First-principles data

- isolated Pb adatom on the clean (010) surface of NiSi (space group Pnma, shortest axis b): RPBE (remark: the same calculation in r2SCAN+rVV10 missed its lab check on barriers; probably depends on the cell's size; the thin slab distorts; the surface is metastable, as it has a lower form) adatom migration barrier for hopping in the second most favorable direction 0.570 eV